Simulation summary

Compound, Case, Method, Remark, "Vacuum-level shift ΔE_vac from the unmodified surface, with the slab-interior potential as reference [eV]"
"GaN(101̄0) terminated with one F per top Ga and one H per top N, after adsorption of 6.1 HF per nm²", 0.99 nm^2 surface supercell, RPBE//r2SCAN+rVV10, "a rebuilt layer, which a real surface needn't reach", 0.73
"Cl-covered diamond(100) at 11.9 Cl atoms/nm², starting from the clean (2×1) symmetric-dimer surface", 1.01 nm^2 surface supercell, HSE06//r2SCAN+rVV10, r2SCAN+rVV10 missed its lab check on level shifts; r2SCAN+rVV10's magnetism here may be an artefact, 0.02
surface obtained from bare monoclinic WO₃(001) by removing 2.8 O per nm² and filling the vacated sites with S, 1.08 nm^2 surface supercell, RPBE//r2SCAN+rVV10, -, -0.54
"silicon (111) surface, fully fluorine-terminated with one F per top Si atom, after adsorbing 1.7 F per nm²", 1.15 nm^2 surface supercell, rev-vdW-DF2//r2SCAN+rVV10, "a rebuilt layer, which a real surface needn't reach; r2SCAN+rVV10 missed its lab check on level shifts", -0.02
"hydroxylated h-La₂O₃(0001) (rearranged, surface OH) after OH → Cl substitution at 2.5 nm⁻²", 1.20 nm^2 surface supercell, RPBE//r2SCAN+rVV10, "a rebuilt layer, which a real surface needn't reach", 0.99
"tetragonal SrTiO₃(001) with TiO₂ termination, initially bare, after exchange of 2.5 O/nm², each for 2 Cl", 1.21 nm^2 surface supercell, HSE06//r2SCAN+rVV10, -, 1.80
initially clean rutile SnO₂(110) with 1.6 adsorbed HF molecules per nm², 1.29 nm^2 surface supercell, rev-vdW-DF2//r2SCAN+rVV10, sensitive to the slab's thickness, 0.07
initially bare 4H-SiC(112̄0) after adsorption of 11.2 H per nm², 1.07 nm^2 surface supercell, HSE06//r2SCAN+rVV10, r2SCAN+rVV10 missed its lab check on level shifts, -0.78
"Si0.5Ge0.5(100)-(2×1), with one Cl on each dimer atom, after adsorbing 13.1 O per nm²", 1.23 nm² cell, r2SCAN+rVV10, "a rebuilt layer, which a real surface needn't reach; one random arrangement of the alloy; this method missed its lab check on level shifts", -0.18
"hydroxylated m-ZrO₂ (001) surface, bridging OH density 7.5 nm⁻², following replacement of 1.9 OH nm⁻² by Br", 1.07 nm^2 surface supercell, HSE06//r2SCAN+rVV10, -, 0.61
"initially bare amorphous Al2O3, after replacing 0.9 O per nm² by S", 1.11 nm² cell, rev-vdW-DF2//r2SCAN+rVV10, one patch of a glass that a learned potential made, 0.19